Computed values

Task: estimate the PBEsol result for carbon-site silicon (Si_C) in TiCrC₂ (space group P6₃/mmc) (1 in every 16 substituted).
Answer: density of states within about 0.4 eV of the Fermi energy 0.353 states/eV per atom

Task: estimate the optPBE-vdW result for carbon-site chlorine (Cl_C) (site 1 of 2) in Ta₄AlC₃ MAX phase (Cl doping level: 4.17%).
Answer: density of states within about 0.4 eV of the Fermi energy 0.330 states/eV per atom

Q: What does HSE06 give for neutral antisite zinc on the gold sublattice (Zn_Au) in Au₂Cu₃Zn₃ (space group Pmmm) (cell size N_atoms = 32)?
A: The density of states within about 0.4 eV of the Fermi energy is 0.219 states/eV per atom.

Q: What does r2SCAN+D3(BJ) give for neutral antisite titanium on the arsenic sublattice (Ti_As) (9-fold site) in Zr₃Ti₄As₄ (space group Immm) (cell size N_atoms = 33)?
A: The density of states within about 0.4 eV of the Fermi energy is 0.659 states/eV per atom.

Task: estimate the GFN1-xTB (tight binding) result for TiMo₃S₅Se₃ (space group Cm) (remark: doubtful: it relaxed to a cell whose proportions differ from the given one's by over 8%).
Answer: density of states within about 0.4 eV of the Fermi energy 0.455 states/eV per atom

Task: estimate the r2SCAN+SOC result for palladium-site silver (Ag_Pd) (next to 3 Ga, 4 Pd, 3 Sc and 1 Zr) in ScZrPd₄Ga₂ (space group P6̄m2) (1 in every 16 substituted).
Answer: density of states within about 0.4 eV of the Fermi energy 0.529 states/eV per atom

Q: What does GAM give for ZrTi2InB (space group P2/m)?
A: The density of states within about 0.4 eV of the Fermi energy is 0.655 states/eV per atom.

Q: What does r2SCAN+D3(BJ) give for selenium-site phosphorus (P_Se) (6-fold site) in As₈Se₃ (space group R3̄m) (1 in every 12 substituted)?
A: The density of states within about 0.4 eV of the Fermi energy is 0.104 states/eV per atom.

Task: estimate the OFR2 result for antimony-site lead (Pb_Sb) in Au₃Sb₂ (space group R3̄m) (1 in every 14 substituted).
Answer: density of states within about 0.4 eV of the Fermi energy 0.440 states/eV per atom

Q: What does vdW-DF3-opt2 give for SrAuAs (space group P6̄m2)?
A: The density of states within about 0.4 eV of the Fermi energy is 0.175 states/eV per atom.

Q: What does HSE06+D3(BJ) give for Bi substituting for Se in Ta2CrS5Se (space group Cm) (1 in 4)?
A: The density of states within about 0.4 eV of the Fermi energy is 0.176 states/eV per atom, the total spin magnetic moment of the cell is 7 μ_B and the largest local magnetic moment (spin contribution) is 2.752 μ_B.

Task: estimate the r2SCAN result for tin-site gallium (Ga_Sn) in La₃Sn₄Bi (space group I4/mcm) (1 in every 16 substituted).
Answer: density of states within about 0.4 eV of the Fermi energy 0.521 states/eV per atom

Task: estimate the r2SCAN result for a neutral cobalt monovacancy (V_Co) (next to 7 Co, 1 Cu and 4 Ni) in Co₆Ni₃Cu (space group Amm2) (cell size N_atoms = 30).
Answer: density of states within about 0.4 eV of the Fermi energy 0.770 states/eV per atom, spin polarization near E_F -64.19 %, total spin magnetic moment of the cell 38.26 μ_B and largest local magnetic moment (spin contribution) 2.025 μ_B

Task: estimate the EV93 result for Sc₆InAl₅ (space group C2/m).
Answer: density of states within about 0.4 eV of the Fermi energy 0.530 states/eV per atom

Q: What does PBEsol give for CoCuAl₄ (space group P3m1)?
A: The density of states within about 0.4 eV of the Fermi energy is 0.481 states/eV per atom, the spin polarization near E_F is -15.18 % and the largest local magnetic moment (spin contribution) is 0.611 μ_B.

Task: estimate the r2SCAN result for neutral antisite gold on the zinc sublattice (Au_Zn) in Au₄AgZn₂Al (space group R3̄m) (cell size N_atoms = 32).
Answer: density of states within about 0.4 eV of the Fermi energy 0.255 states/eV per atom

Q: What does PBEsol give for oxygen-site nitrogen (N_O) in Nb₆O (space group C2/m) (1 in every 4 substituted)?
A: The density of states within about 0.4 eV of the Fermi energy is 0.717 states/eV per atom.

Q: What does LDA give for Nb6SnWS16 (space group Pm) (remark: doubtful: the average over energy may be far from the value at the Fermi level itself, and can even change the other way)?
A: The density of states within about 0.4 eV of the Fermi energy is 0.653 states/eV per atom.

Task: estimate the optPBE-vdW result for Sc₆Bi₂SbSe₃ (space group C2/m).
Answer: density of states within about 0.4 eV of the Fermi energy 0.547 states/eV per atom and E_mix (ref. Sc₂BiSe and Sc₂SbSe, both R3̄m) 1.354 meV atom⁻¹

Task: estimate the r2SCAN+SOC result for a neutral Si vacancy (7-fold site) in Y3GaSi3 (space group Imm2) (35-atom cell).
Answer: density of states within about 0.4 eV of the Fermi energy 0.511 states/eV per atom

Task: estimate the r2SCAN+rVV10 result for RuIrCo (space group I4mm).
Answer: density of states within about 0.4 eV of the Fermi energy 1.069 states/eV per atom, spin polarization near E_F -14.52 % and largest local magnetic moment (spin contribution) 1.745 μ_B

Q: What does HSE06 give for silicon-site sodium (Na_Si) in Mn5Si3-type Y₅Si₃ (Na doping level: 16.7%)?
A: The density of states within about 0.4 eV of the Fermi energy is 0.600 states/eV per atom.

Task: estimate the r2SCAN result for copper-site arsenic (As_Cu) in rhombohedral perovskite LaCuO₃ (As doping level: 12.5%).
Answer: density of states within about 0.4 eV of the Fermi energy 0.260 states/eV per atom

Task: estimate the OFR2 result for niobium-site tungsten (W_Nb) (site 1 of 2) in ZrNb₂VN₄ (space group Pmm2) (1 in every 8 substituted).
Answer: density of states within about 0.4 eV of the Fermi energy 0.378 states/eV per atom